Calculated properties

(11$\bar{2}$0)-oriented RbCdInCl$_{6}$ surface (P312), 6.7 Å film
functional: HISS
electron affinity (EA): 3.56 eV

(0001)-oriented Mg$_{3}$Bi$_{2}$ surface (R$\bar{3}$c), 11.5 Å film
functional: DFT-HSE06
electron affinity (EA): 4.41 eV

CsCuSe (Cmcm), (100) surface, 10.9 Å film
functional: HISS+SOC
electron affinity (EA): 1.17 eV

(110)-oriented Fr$_{2}$NaFeCl$_{6}$ surface (Fm$\bar{3}$m), 7.3 Å film
functional: DFT-HSE06
electron affinity (EA): 4.23 eV

(100)-oriented In$_{2}$GaAsSb$_{2}$ surface (I$\bar{4}$m2), 6.6 Å film
functional: HISS+SOC
electron affinity (EA): 4.37 eV

(010)-oriented CsClF$_{2}$ surface (C2/m), 12.1 Å film
functional: TASK
electron affinity (EA): 2.15 eV

(001)-oriented MgY$_{2}$F$_{8}$ surface (C2/m), 8.6 Å film
functional: HISS
electron affinity (EA): 0.91 eV

RbAgHgSe2 (C2/m), (010) surface, 6.6 Å film
functional: DFT (LDA)
electron affinity (EA): 3.12 eV

(001)-oriented KGaSe$_{2}$ surface (C2/c), 10.7 Å film
functional: SCAN+rVV10
electron affinity (EA): 2.72 eV

AuCoF$_{6}$, Rh$_{Co}$ center in a sheet, 1 in 4
functional: HSEsol
electron affinity (EA): 6.86 eV

(110)-oriented K$_{3}$Sb$_{2}$ surface (C2/c), 6.4 Å film
functional: sX-LDA
remark: doubtful: this k-mesh is coarse for a metal
electron affinity (EA): 1.74 eV

Ti$_{2}$PdS$_{6}$ (P$\bar{1}$), nanosheet, 2 layers
functional: HSE12
electron affinity (EA): 5.00 eV

(100)-oriented ordered Mg$_{0.2}$Cd$_{0.8}$Se surface (I$\bar{4}$), 9.6 Å film
functional: r2SCAN+D3(BJ)
electron affinity (EA): 4.58 eV

(100)-oriented ordered Hg$_{0.75}$Zn$_{0.25}$Te surface (I$\bar{4}$2m), 6.4 Å film
functional: DFT-r2SCAN
remark: doubtful: the cells may differ in a second way, such as a distortion that only some of them made, so their differences needn't come from the stated change
electron affinity (EA): 4.20 eV

Bi2Sb2Se3Te3 (P2/m), sheet, 2 layers
functional: HISS+SOC
electron affinity (EA): 5.17 eV

(110)-oriented Rb$_{3}$TaSe$_{2}$Po$_{2}$ surface (Fmm2), 21.2 Å film
functional: DFT-HSE06
electron affinity (EA): 3.00 eV

(001)-oriented Mg$_{2}$GeSi$_{2}$O$_{8}$ surface (C2/m), 22.9 Å film
functional: MS1
electron affinity (EA): 3.63 eV

(101)-oriented Cs$_{2}$SnBr$_{4}$I$_{2}$ surface (I4/mmm), 12.8 Å film
functional: HSE12
electron affinity (EA): 4.35 eV

(10$\bar{1}$0)-oriented Cs$_{2}$KI$_{3}$ surface (P$\bar{3}$m1), 13.6 Å film
functional: DFT-PBEsol
electron affinity (EA): 2.28 eV

(010)-oriented ordered Mg$_{0.25}$Cd$_{0.75}$S$_{0.25}$Se$_{0.75}$ surface (Cm), 8.5 Å film
functional: DFT-r2SCAN
electron affinity (EA): 3.92 eV

(100)-oriented ordered Mg$_{0.2}$Hg$_{0.8}$Se surface (I$\bar{4}$m2), 8.7 Å film
functional: BEEF-vdW
electron affinity (EA): 4.92 eV

Sr4PbSe5 (I4/m), (100) surface, 14.7 Å film
functional: DFT-HSE06
electron affinity (EA): 2.12 eV

(0001)-oriented CaIrO$_{3}$ surface (R$\bar{3}$), 9.7 Å film
functional: DFT-r2SCAN
electron affinity (EA): 4.89 eV

Sr$_{2}$SbBr, thin (001)-oriented layer, about 10 Å thick ({100} on the underlying cubic axes), with Bi for the outermost Sb
functional: DFT-HSE06
electron affinity (EA): 2.62 eV

TiMo$_{2}$S$_{6}$ (Cm), nanosheet, 2 layers
functional: r2SCAN+D3(BJ)
electron affinity (EA): 6.10 eV

(010)-oriented SrCa$_{5}$S$_{6}$ surface (C2/m), 18.1 Å film
functional: DFT-HSE06
electron affinity (EA): 2.12 eV

AgTl2VCl6, (10-10) film, about 12 Å thick (on the ordered crystal's own axes), with F for the outermost Cl
functional: DFT-HSE06
remark: doubtful
electron affinity (EA): 3.52 eV

Rb2PdF3Cl (Amm2), (110) surface, 3.5 Å film
functional: HISS
electron affinity (EA): 1.68 eV

LaTlSeTe (R3m), (11-20) surface, 4.5 Å film
functional: DFT-HSE06
electron affinity (EA): 2.55 eV

ZnIn2SnSb4 (I-42m), (100) surface, 6.4 Å film
functional: DFT-HSE06
electron affinity (EA): 4.57 eV

CdSiN2 (Pna21), (010) surface, 10.0 Å film
functional: DFT-HSE06
electron affinity (EA): 3.58 eV

(100)-oriented SrO$_{2}$ surface (Immm), 6.3 Å film
functional: r2SCAN+D3(BJ)-ATM
electron affinity (EA): 1.23 eV